Computed values

Within rev-vdW-DF2//r²SCAN+rVV10, EtOH adsorbed on Ge(100)-(2×1), with one Cl on each dimer atom (molecular adsorption, coverage 0.78 nm⁻²) (remark: not checked against measurements) is found to have an adsorption energy (negative if bound) of -0.36 eV. An O atom (bonded to 2 In and 1 Ga; 3.12 Å from the defect) at an O vacancy (charge 0; the missing O was bonded to 2 In, 1 Ga and 1 Zn; nearest metals Zn at 1.8 Å, In at 1.9 Å, In at 2.7 Å, Ga at 3.3 Å and Ga at 3.5 Å) in amorphous InGaZnO₄ generated with a cooling rate of 270 K/ps was studied in HSE06 on r²SCAN geometries (remark: such values missed their lab check; a learned potential made the glass; includes a lasting rearrangement of the glass), where its ¹⁷O C_Q equals 6.48 MHz. Ir(211) with adsorbed cyclo-C(CH₂CH₃)CH₂CH₂CHCH was studied in r²SCAN+rVV10//rev-vdW-DF2 (remark: the same calculation in rev-vdW-DF2 missed its lab check), where its ΔE_form (ref. CH₄(g) and H₂(g)) equals 4.06 eV. Within r²SCAN-D4//ωB97X-D3(BJ), the addition WOF₄(g) + SiH₄(g) → W(SiH₃)(OH)F₄(g) (remark: not checked against measurements) is found to have a ΔH of reaction at 298 K of 110.5 kJ/mol. an isolated neutral Be–K atom pair (best candidate found for the electronic ground state) was studied in scalar-relativistic r²SCAN, where its highest occupied molecular orbital energy at a separation of 2.2 Å equals -2.28 eV, its highest occupied molecular orbital energy at a separation of 2.4 Å equals -2.11 eV, its highest occupied molecular orbital energy at a separation of 2.6 Å equals -2.54 eV, its highest occupied molecular orbital energy at a separation of 2.8 Å equals -2.57 eV and its highest occupied molecular orbital energy at a separation of 3 Å equals -2.60 eV. an isolated neutral V–Lu atom pair (spin-polarized (unrestricted), lowest state found) was studied in scalar-relativistic r²SCAN, where its total spin squared ⟨S²⟩ at an interatomic distance of 0.7 Å equals 0.00, its total spin squared ⟨S²⟩ at an interatomic distance of 0.8 Å equals 2.01, its total spin squared ⟨S²⟩ at an interatomic distance of 0.9 Å equals 2.01, its total spin squared ⟨S²⟩ at an interatomic distance of 1 Å equals 2.01, its total spin squared ⟨S²⟩ at an interatomic distance of 1.1 Å equals 2.00 and its total spin squared ⟨S²⟩ at an interatomic distance of 1.2 Å equals 2.01. the reaction Ti(N(CH3)2)2(CH3)Cl* → Ti(N(CH3)2)2Cl* + CH3* on Al-terminated γ-TiAl(110) was studied in harmonic transition-state theory on rev-vdW-DF2 (remark: this method missed its lab check on barriers), where its log10 of the forward rate constant in s⁻¹ at 200 °C equals 7.6, its log10 of the forward rate constant in s⁻¹ at 300 °C equals 8.7, its log10 of the forward rate constant in s⁻¹ at 400 °C equals 9.4 and its log10 of the backward rate constant in site⁻¹ s⁻¹ at 300 °C and unit coverages equals 5.6. The reaction [C8H18O3P]* + Ru(tmm)(CO)3 → [C8H18O3P]Ru(tmm)(CO)2* + CO (Ru(tmm)(CO)3 = tricarbonyl(trimethylenemethane)ruthenium) at a full inhibitor layer of octylphosphonic acid (bound by OctPO3H2 + OH* → PC8H18O3* + H2O; 0.7 per nm²) on amorphous SiO₂ with a methylated surface, used as a model of SiOCH, having 2.8 Si-CH₃ and 1.4 OH per square nanometer (surface cell area 1.45 nm², p = 10 Pa) was studied in transition-state theory on optB88-vdW//r²SCAN+rVV10 (remark: not checked against measurements; an unconfirmed saddle; one patch of a glass that a learned potential made; the separated products may be too high; the slab may have a lower form; with estimated vibrations), where its log10 of the site-normalized net reaction rate in s⁻¹ at 150 °C, with competing channels neglected equals -15.1, its log10 of the site-normalized net reaction rate in s⁻¹ at 250 °C, with competing channels neglected equals -12.3 and its log10 of the site-normalized net reaction rate in s⁻¹ at 350 °C, with competing channels neglected equals -10.4. the gas-phase dissociation IrOI2 → IrI2 + O was studied in ωB97M-V//ωB97X-D3(BJ) (remark: not checked against measurements), where its BDE at 0 K equals 4.13 eV. Within HISS, V_O defect in amorphous Ga-Zn oxide, Ga/Zn = 1/5 (150-atom model no. 7) (remark: a learned potential made the glass; not checked against measurements; corrected for the glass's own relaxation) is found to have a migration energy for long-range transport measured from the global-minimum site, charge state +2 of 1.70 eV. Within r²SCAN+rVV10, dicobalt hexacarbonyl tert-butylacetylene adsorbed on hydroxylated bixbyite Y2O3(111), with 3.1 bridging OH per nm² (coverage 0.52 per nm², intact) is found to have a distortion energy of the surface on adsorption of 1.73 eV, a deformation energy of the adsorbate of 2.00 eV, an interaction energy of adsorbate and substrate frozen in their adsorbed geometries of -5.70 eV and an E_ads,nl (nonlocal dispersion part of the adsorption energy) of -0.68 eV. the gas-phase reaction Ru(iPr-amd)2 + H2O → Ru(OH)(iPr-amd) + HiPr-amd (iPr-amd: N,N'-diisopropylacetamidinato) was studied in r²SCAN-D4//PBE0-D3(BJ) (remark: not checked against measurements; the saddle lies below the separated products; the barrier from the reactants' complex may be much higher), where its enthalpy of activation, ΔH‡, at T = 298 K for a single step, with separated reactants as the zero of enthalpy equals -12.9 kJ/mol. Within transition-state theory on rev-vdW-DF2//r²SCAN+rVV10, tetrakis(dimethylamido)hafnium adsorbed on a full inhibitor layer of bis(dimethylamino)dimethylsilane (bound by SiMe2(NMe2)2 + H* → SiC4H12N* + C2H7N; 1.4 per nm²) on Cu₂O(100) with a bridging OH density of 5.6 nm⁻², as a model of the native oxide on Cu (surface cell area 1.43 nm², p = 10 Pa) (remark: not checked against measurements; with estimated vibrations) is found to have a log₁₀ of the equilibrium fractional surface coverage of the undissociated molecule at 250 °C, reactions excluded of -8.9. The reaction Si-O + H2O → Si-OH + H-O of one molecule with one Si-O bond in amorphous Si4O5N2 (at one 1.64 Å bond picked for a low transition state, with the attacked Si bonded to 3 O and 1 N, and the leaving O to 2 Si at an angle of 94° to the bond) was studied in PBE0-D3(BJ) on r²SCAN+rVV10 geometries (remark: not checked against measurements; a learned potential made the glass), where its pre-reactive complex energy relative to the separated reactants (free molecule and empty glass) equals -0.52 eV. lanthanum-doped Al₀.₇₅Sc₀.₂₅N, hexagonal BN-like polymorph with planarity enforced, 16.7% cation-site doping (epitaxially strained to the (0001) plane of the wurtzite phase at +1% biaxial strain, single Al₂₈Sc₁₂La₈N₄₈ SQS) was studied in r²SCAN+rVV10, where its CN_eff(Al) equals 3.5, its mean bond distance of Al to its bonded neighbours equals 1.887 Å, its CN_eff(La) equals 4.0, its mean bond distance of La to its bonded neighbours equals 2.323 Å, its CN_eff(Sc) equals 4.1 and its mean bond distance of Sc to its bonded neighbours equals 2.077 Å. Within CCSD(T)//ωB97X-D3(BJ), the gas-phase dissociative ionization e⁻ + BMe(AsH3) → BMe⁺ + AsH3 + 2 e⁻ (remark: not checked against measurements; a ground state's spin is unsure) is found to have a thermodynamic threshold energy at 0 K of 8.87 eV.